{"compound": "CH3NH* dissociating to CH3N* + H* on Al/Cu-terminated η2-CuAl(001) (b < c < a)", "method": "optB88-vdW//rev-vdW-DF2", "remark": "the same calculation in rev-vdW-DF2 missed its lab check", "ETS − EIS, with the adsorbed reactant as initial state [eV]": 1.48}
{"compound": "a single W adatom on Mo(110) with Pd in a quarter of its top layer", "method": "r2SCAN+rVV10", "remark": "this method missed its lab check on metal adatoms; the added element's arrangement is assumed", "Ead, free-atom reference (negative for exothermic adsorption) [eV]": -6.409}
{"compound": "InF3(01-12)", "system": "ligand transfer F* + HBr → Br* + HF, which hands Br to a top In atom (originally bonded to 6 F), 1.17 nm² cell", "method": "rev-vdW-DF2//r2SCAN+rVV10", "remark": "r2SCAN+rVV10 missed its lab check on barriers; a more strongly bound state lies off this path", "effective activation energy Ea,eff (largest uphill climb from any state to a later one, desorption included) [eV]": 0.53}
{"compound": "amorphous In-Zn-O with In:Zn = 1:3", "system": "O atom (bonded to 2 In and 2 Zn; to 1 In and 2 Zn without the defect; 3.76 Å from the defect) at an O vacancy (charge 0; the missing O was bonded to 4 Zn; nearest metals Zn at 1.2 Å, Zn at 1.5 Å, Zn at 2.6 Å, Zn at 3.0 Å and Zn at 3.0 Å)", "method": "HSE06 on r2SCAN geometries", "remark": "such values missed their lab check; a learned potential made the glass; it may ionize in a larger cell; includes a lasting rearrangement of the glass", "¹⁷O NMR quadrupolar coupling parameter C_Q [MHz]": -0.93}
{"compound": "TiN", "space_group": "Fm-3m", "system": "ordered alloy with Nb on 1 of 8 Ti sites, neutral Ti7NbN8 cell of symmetry Fm-3m, in tension along [100], other stresses relaxed", "method": "DFT (r2SCAN)", "remark": "not checked against measurements; earlier instabilities weren't tested; the pure host has one before its peak; too small to tell from the k-mesh's error", "relative change in ideal tensile strength (ITS) compared with the undoped material [%]": -0.4}
{"compound": "amorphous In-Zn-O with In:Zn = 1:1", "system": "H atom (neighbours Zn at 1.83 Å (which has 4 O), In at 1.95 Å (5 O), In at 2.00 Å (5 O); nearest O at 2.36 and 2.37 Å) at an O vacancy with one H 4.6 Å away (charge -1; as H on metal; the missing O was bonded to 3 In and 1 Zn; the metals nearest to the vacant site are In at 1.7 Å, In at 2.3 Å, In at 2.5 Å, In at 2.5 Å and Zn at 3.5 Å)", "method": "LAK on r2SCAN geometries", "remark": "such values missed their lab check, which had only other elements; a learned potential made the glass; it may ionize in a larger cell; metals trap two of the electrons, and in HSE06 such forms are almost never as stable as charge +1", "NQCC C_Q for ²H [MHz]": -0.041, "EFG asymmetry parameter η": 0.66}
{"compound": "anatase-type TiO2–GeO2 superlattice with (100) stacking", "system": "2 and 1 cation planes in turn, stress-free, space group Imma, the ideal anatase cell's axes", "method": "r2SCAN+rVV10", "remark": "this method missed its lab check", "soft phonon frequency for polarization along a [cm-1]": 191, "polar soft-mode frequency ωSM along b [cm-1]": 287, "soft-mode wavenumber along c [cm-1]": 155, "soft-mode fraction of the ionic dielectric tensor component ε_ion,aa": 0.22, "Δε_soft/ε_ion along b": 0.67, "fraction of the c-axis ionic permittivity due to the soft mode": 0.16}
{"compound": "β-Si3N4", "system": "Mg substitutional on Si paired with the H interstitial, in its lowest form at each charge", "method": "hybrid DFT (HSE06)", "remark": "the supercell may bias an open shell's anisotropy; not checked against measurements", "CTL (0/-1) referenced to the valence band edge, cell volume changed hydrostatically by -1.5% [eV]": 0.703, "CTL (0/-1) referenced to the valence band edge, cell volume changed hydrostatically by +1.5% [eV]": 0.701, "Fermi level above EV at which the stable charge state changes between 0 and -1, with -2% biaxial strain in the (001) plane [eV]": 0.555, "Fermi level above EV at which the stable charge state changes between 0 and -1, with +2% biaxial strain in the (001) plane [eV]": 0.843, "thermodynamic transition level (0/-1) relative to the valence band maximum, uniaxial stress along [100] giving -1% strain, energetically preferred orientation [eV]": 0.678, "thermodynamic transition level (0/-1) relative to the valence band maximum, uniaxial stress along [100] giving +1% strain, energetically preferred orientation [eV]": 0.759}
{"compound": "3C-SiC(001)-2×1, otherwise covered with H", "system": "reaction SiHCl3(g) → SiCl3* + H* (dissociative adsorption) at the two atoms of one dimer (bare Si and bare Si), 1.52 nm² cell", "method": "RPBE//r2SCAN+rVV10", "remark": "not checked against measurements", "precursor-state adsorption energy before reaction (negative = bound) [eV]": 0.29, "ΔE_rxn from the separated reactants to the product [eV]": -1.75}
{"compound": "(111) surface of β-PbF2", "system": "reaction Pb* + F* + HBr(g) → PbBr* + HF(g) at a top Pb atom (originally bonded to 7 F), 1.35 nm² cell", "method": "RPBE//r2SCAN+rVV10", "remark": "not checked against measurements; may include a rearrangement of the surface", "energy change on ligand uptake [eV]": 0.60}
{"compound": "hydroxylated (101) face of α-cristobalite SiO2 with 4.9 OH nm⁻² present as single silanols", "system": "band of the Si-O stretch of OH bonded to Si (2 modes per cell) at the reacting site after the step Hf-O-H* + SiH(NMe2)3 → Hf-O-SiH(NMe2)2* + HNMe2 (earlier: HfCl4 binds at O-H and loses Cl as HCl, then H2O replaces the grafted group's Cl with OH, releasing HCl (three times)), 1.6 nm² cell", "method": "DFT (PBEsol)", "remark": "not checked against measurements; the product may have lower forms", "absolute IR intensity A per cell (E-field perpendicular to the surface) [km/mol]": 82}
{"compound": "indium aluminum phosphide (InAl3P4)", "space_group": "P-43m", "system": "Cd substitutional on Al, an ordered alloy", "method": "DD-RSH-CAM", "remark": "this method missed its lab check", "q_max (stable charge states) [e]": 1, "minimum stable charge state [e]": -1}
{"compound": "WSSe bilayer on the AbA BcB-to-AbA CaC sliding path, upper layer Se-W-S and lower layer S-W-Se (bottom to top)", "system": "at +4% biaxial strain, sites lettered from the bottom, anions in capitals", "method": "DFT-LDA", "remark": "not checked against measurements", "2D stiffness coefficient C11 of a single layer [N/m]": 108.0, "2D stiffness coefficient C12 of a single layer [N/m]": 21.8}
{"compound": "amorphous Ga-Zn oxide (Ga:Zn = 1:1)", "system": "O atom (bonded to 1 Ga and 3 Zn; 2.84 Å from the defect) at interstitial H (charge -1; as a hydroxyl; nearest metals Zn at 2.4 Å, Zn at 2.5 Å, Ga at 2.6 Å, Ga at 2.7 Å and Zn at 2.7 Å)", "method": "DFT (r2SCAN)", "remark": "such values missed their lab check; a learned potential made the glass; metals trap two of the electrons; includes a lasting rearrangement of the glass", "¹⁷O NMR quadrupolar coupling parameter C_Q [MHz]": -2.46, "EFG asymmetry parameter η": 0.39}
{"compound": "aqueous silicon–hydrogen bond oxidation in the SiH(SiH3)2–H cluster model of Si with H2O2 as the oxidizer", "system": "1 further explicit water, etchant at 1 mol/L, multistep oxidation", "method": "PBE0-D3(BJ)/SMD//B3LYP-D4", "remark": "this method missed its lab check", "ΔG‡(25 °C, largest rise from reactants or any earlier minimum) [kJ/mol]": 145.7, "log10 k (Eyring, per bond, k in s⁻¹, 25 °C, 1 M etchant)": -12.7}
{"compound": "amorphous oxide with a metal composition of In:Ga:Zn = 1:2:1", "system": "O atom (neighbours Ga at 1.81 Å (which has 4 O), Zn at 1.87 Å (3 O), In at 2.08 Å (5 O); 2.71 Å from the defect) at an O vacancy (charge 0; the missing O was bonded to 1 In, 1 Ga and 1 Zn; nearest metals Ga at 1.7 Å, In at 1.8 Å, Zn at 1.9 Å, Ga at 3.7 Å and In at 4.0 Å)", "method": "HSE06 ΔSCF on r2SCAN geometries", "remark": "not checked against measurements; a learned potential made the glass", "O 1s core-level shift (CLS) from the mean O binding energy in the pristine film [eV]": -0.31}
{"compound": "polar orthorhombic (Pca21) HfO2 with Mg on 6.25% of the cation sites and compensating vacancies on 3.12% of the O sites", "system": "(001) film at -2% biaxial strain, one quasi-random Hf30Mg2O62 cell, single domain, axis 1 the long one and 3 along the polarization as counted from fluorite", "method": "DFT-LDA", "remark": "not checked against measurements", "piezoelectric tensor element e33 [C m⁻²]": -0.11, "piezoelectric tensor element e31 [C m⁻²]": 0.69, "piezoelectric tensor element e32 [C m⁻²]": -1.14, "piezoelectric tensor element e15 [C m⁻²]": 0.42, "piezoelectric tensor element e24 [C m⁻²]": 1.14}
{"compound": "Si(100)-(2×1), with one F on each dimer atom", "system": "etch step (*Si)2CF2 → the surface without it + CF2(g) (CF2 leaving; once the site has reacted with 1 F2; C in place of the reacting Si atom), 1.18 nm² cell", "method": "RPBE//r2SCAN+rVV10", "remark": "r2SCAN+rVV10 missed its lab check on desorption", "rxn energy (to sep. products) [eV]": 2.48}
{"compound": "first transition state for acid hydrolysis with H3O⁺ of the Si-O bond between Si(OSiH3)F2 and OSiH3 in a SiO2 cluster model, in water", "system": "2 further explicit waters, etchant at 1 mol/L, associative path; at this point: Si-O forms", "method": "ωB97M-V/SMD//B3LYP-D4", "Si(central)–O(leaving) Wiberg index": 0.69, "central Si atomic charge (IAO) [e]": 2.02, "charge of the departing O atom in the intrinsic atomic orbital basis [e]": -0.99, "Si-O WBO (bond being formed)": 0.20}
{"compound": "gas-phase ligand exchange Ta((CH3)3CN)(N(CH3)2)3 + SiH2Cl2 → TaH((CH3)3CN)(N(CH3)2)2 + SiHCl2N(CH3)2", "method": "transition-state theory with Eckart tunneling on ωB97M-V//ωB97X-D3(BJ)", "remark": "not checked against measurements", "log10 rate constant (cm3 molecule-1 s-1, 100 °C, high-P limit)": -19.3, "log10 rate constant (cm3 molecule-1 s-1, 200 °C, high-P limit)": -18.6, "log10 rate constant (cm3 molecule-1 s-1, 300 °C, high-P limit)": -18.1, "log10 rate constant (cm3 molecule-1 s-1, 400 °C, high-P limit)": -17.7}
{"compound": "intermetallic NiAl", "space_group": "Pm-3m", "system": "fluorine-oxygen complex with each atom occupying its own nickel vacancy in an off-centre position, CsCl type structure, 108-site supercell, 2.40 Å apart, on lattice sites 2.86 Å apart, sharing no host neighbours, F beside 2 Al, O beside 4 Al", "method": "PBEsol on rescaled r2SCAN geometries", "remark": "not checked against measurements; may include binding to the vacancies beside the guests; the interaction reaches far, so further shells and periodic images may matter", "binding energy (positive for attraction) [eV]": 0.961}
{"compound": "Ge(001) surface with a 2×1 surface unit cell and H termination", "system": "reaction Si2H6(g) + H* → Si2H5* + H2(g) (exchange with a surface group; the molecule's Si atom gives one of its own H atoms to the leaving group, and takes the surface's) at a surface Ge atom, 2.56 nm² cell", "method": "transition-state theory on RPBE//r2SCAN+rVV10", "remark": "not checked against measurements", "log10 of the number of barrier crossings per second per free site from the gas at 1 Torr, 300 °C": -16.8, "log10 of the number of barrier crossings per second per free site from the gas at 1 Torr, 400 °C": -13.7, "log10 of the number of barrier crossings per second per free site from the gas at 1 Torr, 500 °C": -11.5}
{"compound": "monoclinic HfO2", "space_group": "P21/c", "system": "Ti substitutional on Hf paired with the H interstitial, net spin 0 μB at charge -1 and 1 μB at charge -2, in a metastable form at charge -2", "method": "DFT (r2SCAN)", "remark": "one charge is never the lowest (negative U); the pair isn't bound at some charges; the host also self-traps holes; from an extrapolated curve; such barriers missed their lab check, and real ones can be far lower", "Marcus hole-capture barrier, q = -2 [eV]": 2.14}
{"compound": "amorphous Ga-Zn oxide (Ga:Zn = 5:1)", "system": "interstitial H (charge -1)", "method": "DFT (r2SCAN)", "remark": "not checked against measurements; a learned potential made the glass; without the cell's charged background, about 0.2 eV higher per unit of positive charge; with the core hole its sign may differ; some sites include a lasting rearrangement of the glass; most sites probably have a lower form", "ΔBE(O 1s) (initial state, with defect minus without for the same atoms, mean over O at r ≤ 4 Å from the defect, 32-site average) [eV]": -0.13, "initial-state O 1s ⟨EB(with defect) − EB(without defect)⟩ over the same O atoms within 4 Å of the defect (minimum of 32 sites) [eV]": -0.28, "initial-state O 1s ⟨EB(with defect) − EB(without defect)⟩ over the same O atoms within 4 Å of the defect (maximum of 32 sites) [eV]": 0.19}
{"compound": "Bi3SbTe6", "space_group": "R-3m", "system": "C on Te's site, an ordered alloy, on the 6c site with 3 Bi neighbours at a mean 3.07 Å", "method": "DD-RSH-CAM", "closest carbon–bismuth distance, charge state -1 [Å]": 2.32, "magnitude of the C displacement from its lattice site for defect charge -1 [Å]": 0.98, "closest carbon–bismuth distance, charge state -2 [Å]": 2.25, "magnitude of the C displacement from its lattice site for defect charge -2 [Å]": 0.74}
{"compound": "hafnium boride (HfB2)", "space_group": "P6/mmm", "system": "N interstitial, under 1 bar of N2, if no compound forms", "method": "r2SCAN+rVV10 on rescaled r2SCAN geometries", "remark": "not checked against measurements", "log₁₀ ceq (dissolved N atoms per host atom, T = 100 °C)": -53.3, "log₁₀ ceq (dissolved N atoms per host atom, T = 400 °C)": -31.5, "log₁₀ ceq (dissolved N atoms per host atom, T = 800 °C)": -21.3}
{"compound": "amorphous In-Zn oxide (In:Zn = 2:1)", "system": "In atom (bonded to 5 O at 2.09 to 2.15 Å), defect-free, quenched sample 6", "method": "r2SCAN with semicore states", "remark": "such values missed their lab check, which had only other elements; a learned potential made the glass", "¹¹⁵In C_Q [MHz]": 152}
{"compound": "nickel silicide (NiSi)", "space_group": "Pnma", "system": "molybdenum atoms randomly occupying nickel lattice sites, 12.0 per 100 lattice sites, or 24% of the Ni sites", "method": "LDA on PBEsol geometries", "remark": "a cell changed shape, which a film might not allow", "N(EF) [states/(eV atom)]": 0.41}
{"compound": "gaseous Se(NH2)(NEt2)", "system": "name: amido(diethylamido)selenium", "method": "r2SCAN-D4//ωB97X-D3(BJ)", "remark": "not checked against measurements", "IP_vert [eV]": 8.15}
{"compound": "InGaZnO4 (R3m) with Re on 11.1% of the In sites (1.4×10²¹ cm⁻³)", "system": "crystal with Ga and Zn in separate layers, periodic array of neutral dopants, at the undoped r2SCAN lattice, no spin-orbit coupling", "method": "LAK on r2SCAN geometries", "remark": "not checked against measurements", "calculated mean energy of the in-gap dopant band (majority spin, VBM = 0) [eV]": 0.72, "calculated bottom of the majority-spin impurity band in the band gap, measured from the valence band maximum [eV]": 0.57, "calculated energy from the top of the valence band to the top of the majority-spin impurity band within the bandgap [eV]": 0.81, "electron occupancy of the in-gap impurity band in the majority-spin channel [%]": 100, "Re-projected weight of the in-gap impurity band (majority spin) [%]": 64, "degree of localisation of the majority-spin in-gap impurity band on the atoms neighbouring Re [%]": 19}
{"compound": "abstraction reaction MoI4 + CH3 → MoI3 + CH3I in the gas phase", "method": "PBE0-D3(BJ) on a saddle from the learned potential OrbMol-v2", "remark": "not checked against measurements; DFT didn't confirm this saddle", "transition-state electronic energy relative to the separated reactants (quartet path) [kJ/mol]": 9.9}
{"compound": "unsupported 6-cation-layer slab model of the rutile (P42/mnm) SnO2 (100) surface", "system": "2×1 cell, with 2 NH3 taken up on each face per 30 Å² cell", "method": "LDA on r2SCAN+rVV10 geometries", "remark": "not checked against measurements; sensitive to the arrangement of H", "vacuum-level difference ΔE_vac between the two sides (absolute value) [eV]": 0.02}